formula	system	theory	remark	ionization potential [eV]
GeO	2D form	HSE03	-	6.08
CdBr2	sheet, on the lattice of HgBr2	HSE06@PBE	-	8.06
PbGeAs2	sheet	PBE+D3(BJ)	doubtful	3.93
Hf2TiS3Se3	sheet	PBE	-	5.63
MoV2O8	2D form, uniaxial Δa/a0 = +1%, with a the shortest lattice vector	HSE06	doubtful	9.38
WMoS4	sheet	PBE	-	5.80
MoSeTe	2D form	PBE	doubtful	4.76
SnAsSe3	2D form, uniaxial strain of +4.8% in the sheet plane, transverse to the shortest primitive vector	PBE	-	5.16
ordered AlSe0.5S0.5	2D form, in the Ga2SeS lattice	r2SCAN	-	6.15
TlI	2D form, biaxial in-plane strain ε = +1.5%	SCAN	-	5.63
GeS	2D form, biaxial in-plane strain ε = -1.2%	PBE	doubtful: it relaxed to a cell whose proportions differ from the given one's by over 8%	4.88
GeSe2	2D form, biaxial in-plane strain ε = +3.2%	PBEsol	-	5.87
HfSnS2Se2	2D form	r2SCAN	doubtful	6.32
GaInSe3	2D form	PBEsol	doubtful	6.09
GeSb2Te4	sheet	HSE06	-	5.08
BP	2D form	HSE06@PBE	-	5.36